Task: estimate the r2SCAN result for the Ti-Ir-In compound Ti3Ir2In3 (space group P-62m).
Answer: theoretical density 10.25 g/cm^3, energy relative to competing phases -26 meV atom⁻¹, E_coh 5.04 eV/atom and DOS at the Fermi level 0.28 per eV per atom

Task: estimate the r2SCAN result for nickel germanide (Ni7Ge3) (space group C2/m).
Answer: ΔEf -0.22 eV/atom

Task: estimate the r2SCAN result for the La-Mg-Bi compound LaMg2Bi2 (space group P-3m1).
Answer: minimum plasma energy ħω_p over all directions 1.13 eV, maximum plasma frequency over all directions 3.82 eV, plasma frequency ωp along a 3.82 eV, b-axis plasma energy ħω_p 3.82 eV, unscreened plasma frequency along c 1.13 eV and root-mean-square Fermi speed ⟨v_F²⟩^(1/2) 4.81 10⁵ m/s

Task: estimate the Boltzmann equation in r²SCAN+U result for BaMn2P2O8 (space group R-3).
Answer: relative contribution of phonon coherences to the lattice thermal conductivity at 300 K (BTE, r2SCAN+U) 12.65 % and average phonon linewidth-to-frequency ratio at 300 K from the Boltzmann transport equation with r2SCAN+U 2.73 %

Task: estimate the Boltzmann equation in r²SCAN result for TbSF (space group P4/nmm).
Answer: fractional contribution of intermode tunnelling to κph at T = 300 K from the phonon Boltzmann equation in r2SCAN 3.66 %, ratio of κL in the most conductive direction to that in the least conductive at 300 K (Boltzmann transport, r²SCAN) 1.24, minimum principal component of κph(300 K) from the BTE at the r²SCAN level 4.57 W m⁻¹ K⁻¹, mean ratio of phonon line width to phonon frequency at 300 K (DFT-BTE, r2SCAN) 2.37 % and isotropic average of the lattice thermal conductivity at 300 K at the r2SCAN level 5.29 W m⁻¹ K⁻¹

Q: What does self-consistent phonons (a learned potential corrected by r²SCAN, on DFT's structure as the potential relaxed it when warm) give for indium titanium oxide (In2Ti2O7) (space group C2/m)?
A: The SCPH lattice vibrational free energy at 300 K (r2SCAN-corrected machine-learned force field) is 40.0 meV atom⁻¹, the volume at 300 K from SCPH with an r2SCAN-corrected machine-learned potential is 13.78 Å³/atom and the vibrational anharmonicity σ at 300 K calculated by SCPH with an r2SCAN-corrected machine-learning force field is 0.223.

Q: What does r²SCAN with the coupling to phonons give for the Ti-Zn-Ga compound Ti4ZnGa5 (space group P4/m) (spin-orbit: if heavy)?
A: The r2SCAN electronic specific heat coefficient γ, including any spin-orbit correction is 13.87 mJ/(mol K²).

Q: What does r²SCAN, of the electrons alone, at long wavelengths give for indium orthovanadate (InVO4) (space group Cmcm)?
A: The n_max − n_min is 0.073 and the index of refraction (n) is 1.966.

Q: What does DD-r²SCANH with spin-orbit coupling give for Na2Sn4O9 (space group P-3c1)?
A: The calculated VBM–CBM gap is 4.64 eV.

Task: estimate the HSE06 result for σ-nickel diphosphate (remark: without scattering by spins).
Answer: BTE-calculated a-axis lattice thermal conductivity κL at T = 300 K at the HSE06 level 2.87 W m⁻¹ K⁻¹, κL along b at 300 K (BTE, HSE06) 2.60 W m⁻¹ K⁻¹, lattice thermal conductivity along the c axis at 300 K (BTE, HSE06) 2.38 W m⁻¹ K⁻¹, average lattice thermal conductivity without isotope scattering at 300 K from the Boltzmann transport equation using HSE06 2.65 W m⁻¹ K⁻¹ and maximum directional lattice thermal conductivity κ_lat at T = 300 K (BTE with HSE06 force constants) 3.03 W m⁻¹ K⁻¹

Task: estimate the r2SCAN result for the V-Pd-Ga compound V6PdGa (space group Pm-3) (spin-unpolarized).
Answer: average volume per atom 13.5 Å³/atom

Q: What does r2SCAN give for Sr2RuTaO6 (space group C2/m)?
A: The maximum on-site magnetic moment is 0.61 Bohr magnetons, the magnetisation μ0M is 0.09 T, the absolute DOS spin polarization at EF is 100 % and the ferromagnetic stabilization energy relative to the lowest competing magnetic order is 40 meV per magnetic atom.